First-principles data

PdPtSe₂Te₂ (P2), SL with (m, n) = (2, 2) by PBE -> density of states N(E) averaged over approximately EF ± 0.4 eV 0.409 states/eV per atom
wurtzite magnesium selenide by PBEsol -> calculated Eg 2.5 eV [expt.: MgSe (zincblende, F-43m): band gap = 4.0 eV]
MoS₄Ta (P-6m2) by r2SCAN+rVV10 -> density of states N(E) averaged over approximately EF ± 0.4 eV 0.314 states/eV per atom
CoFeNiPd (Pmmm) by PBEsol -> calculated Eg 0.0 eV
Mg₂N₂Sr (P-3m1) by PBE -> V/N 15 Å³/atom
Br₃I₃MgSn₂ (P-31m), SL with (m, n) = (2, 2) by PBEsol+D3(BJ) (remark: doubtful: it includes the strain energy of another functional's geometry) -> E_f -1.2 eV per atom
AsSbSe₂Te, 2D sheet, 2L, parallel orientation, Se eclipsing Se by HSE06@PBE (remark: doubtful) -> electron affinity 4.6 eV
CdMgO₂ (Cm) by PBE -> calculated Eg 1.1 eV